Calculated properties

At the RPBE//r2SCAN+rVV10 level, the reaction Sn* + NMe3(g) → Sn(NMe3)* at a top Sn atom (originally bonded to 6 F) on SnF4(001) (1.65 nm² cell) (remark: not checked against measurements) shows a reaction energy of the ligand's uptake of -0.93 eV.
According to RPBE//r2SCAN+rVV10, initially bare GaN(10-10), after adsorbing 6.1 H per nm² (0.99 nm² cell) has a vacuum potential energy step change from the unmodified surface, relative to the deep-slab potential of -0.03 eV.
At the HSE06//r2SCAN+rVV10 level, initially bare α-MoO3(010), after replacing 0.8 O per nm² by S (1.29 nm² cell) (remark: the slab may be too thin) shows a vacuum potential energy step change from the unmodified surface, relative to the deep-slab potential of -0.23 eV.
At the ωB97M-V/C-PCM//B3LYP-D4 level, H2O2-mediated Al–O bond scission in the Al2O3 model cluster Al(OH)2(H2O)-OAl(OH)2(H2O) in water without cleavage of the etchant's O–O bond (1 M etchant, 3 more waters treated explicitly, bond from the metal to the incoming group forms first) (remark: this method missed its lab check; includes the metal's uptake of water; the metal may hold too few waters; forms with a further bridge, which can be much lower, were left out) shows a reactant-complex free energy at 25 °C, referenced to the free reactants of -27.6 kJ mol⁻¹, a Gibbs free energy of the second intermediate (bond intact, new non-water ligand on the metal) relative to the separated reactants at 25 °C of -23.6 kJ mol⁻¹ and a TS3 free energy vs. free reactants (H transfer with Al-O bond rupture, 25 °C) of 25.8 kJ mol⁻¹.
According to optB88-vdW on rev-vdW-DF2 geometries, an ordered monolayer of the carboxylic acid C12H25NO2 (R-COOH → RCOO* + ½ H2, R = 11-aminoundecyl) on unfunctionalized RuAl(110) (3.19 molecules/nm², 2 per cell) (remark: this kind of calculation missed its lab check; r2SCAN+rVV10's magnetism here may be an artefact; such changes were mostly too negative; noisy by about 0.05 eV) has an overlayer-induced change in work function ΔW of -1.81 eV.
According to BEEF-vdW on rev-vdW-DF2 geometries, an ordered monolayer of the amine C8H19N (R-NH2 → RNH2*, R = octyl) on bare rutile GeO2(110) (4.2 molecules per nm², 3 per cell) (remark: not checked against measurements; sensitive to the slab's thickness; not every molecule is bonded to the surface) has a reaction energy per molecule relative to the uncoated surface and gas-phase molecules (negative = favorable) of -1.61 eV.
According to PBEsol on r2SCAN geometries, an additional nickel atom in the amorphous Hf2Si2O5N2 matrix (ensemble mean over amorphous models, lowest-energy site in each) (remark: not checked against measurements; a learned potential made the glass) has a (+2/0) level relative to the valence band maximum of 0.91 eV and a (0/−1) level relative to the valence band maximum of 2.87 eV.
At the PBEsol level, sphalerite-type AlN with Sr and Zr occupying 12.5% and 12.5% of the cation sublattice, respectively (no applied stress, one SQS realization with cell contents Al36Sr6Zr6N48) (remark: not checked against measurements) shows a cell parameter a of 4.584 Å.